Simulation summary

| formula | symmetry | method | result |
|---|---|---|---|
| rhombohedral LaAgSeTe | R-3m, no. 166 | r²SCAN+rVV10 | computed energy band gap 1.75 eV |
| NiAs-type ScTe | P63/mmc, no. 194 | HSE06 | DOS near EF (about ±0.4 eV) 0.520 states/eV per atom |